{"compound": "isolated system of two neutral sodium atoms", "system": "lowest-energy state found, with respect to the isolated atoms", "method": "scalar-relativistic r²SCAN", "remark": "not checked against measurements", "interaction energy (1.4 Å apart) [eV]": 5.830, "interaction energy (1.5 Å apart) [eV]": 3.995, "interaction energy (1.6 Å apart) [eV]": 2.799, "interaction energy (1.8 Å apart) [eV]": 1.407, "interaction energy (2 Å apart) [eV]": 0.635, "interaction energy (2.2 Å apart) [eV]": 0.145}
{"compound": "amorphous In-Zn-O with In:Zn = 1:2", "system": "Zn atom (bonded to 4 O; 3.20 Å from the defect) at interstitial H (charge -1; as H on metal; nearest metals Zn at 1.6 Å, In at 1.9 Å, Zn at 2.7 Å, Zn at 2.8 Å and Zn at 2.8 Å)", "method": "HSE06 on r²SCAN geometries", "remark": "such values missed their lab check; a learned potential made the glass; the structure isn't a minimum in HSE06; usually not the lowest form at this charge", "quadrupole coupling C_Q of ⁶⁷Zn [MHz]": -20.6}